Simulation summary

Formula	Space group	Case	Functional	Result
Cu3Ta7O19	P6_3/m, hexagonal	Ta 4f7/2 core level	HSE06	binding energy relative to the valence band maximum 24.64 eV
chalcopyrite silver aluminum ditelluride	-	Al 2p core level, reference: aluminium, in space group 225	r2SCAN	binding energy relative to the valence band maximum 73.51 eV; core-level shift (CLS) 0.81 eV; initial-state contribution to the core-level shift 0.26 eV; final-state part of the XPS binding energy shift 0.55 eV